First-principles data

CrGa2 [P4/mmm] was studied in r2SCAN, from the optical spectrum, where its conduction-electron plasma energy equals 3.28 eV.
Within phonons alone in PBEsol, with the spins held in order, at 300 K, the manganese palladium germanide MnPd$_{3}$Ge$_{2}$ [Pnma] is found to have an electron mean free path due to electron-phonon scattering at 300 K of 10.3 nm and an electron-phonon resistivity ρ$_{e}$-ph at T = 300 K of 36.33 μΩ-cm.
Hg$_{2}$SiTe$_{4}$ [I$\bar{4}$] was studied in Boltzmann equation in r2SCAN+rVV10, where its ratio of coherence conductivity κ$_{c}$ to total lattice thermal conductivity κ$_{L}$ at 300 K (BTE with the r2SCAN functional) equals 4.82 %, its lattice thermal conductivity anisotropy ratio κ$_{max}$/κ$_{min}$ at 300 K (BTE, r2SCAN) equals 1.47, its lowest directional κ$_{L}$ at 300 K (r2SCAN, phonon BTE) equals 0.88 W/(m·K), its mean ratio of phonon line width to phonon frequency at 300 K (DFT-BTE, r2SCAN) equals 3.07 % and its direction-averaged lattice thermal conductivity κ$_{L}$ at 300 K from dispersion-corrected r2SCAN equals 1.16 W/(m·K).
the terbium copper arsenide TbCuAs$_{2}$ [P4/nmm] was studied in r2SCAN (remark: 4f moments left out), where its magnetic moment equals 0.0 μB per atom.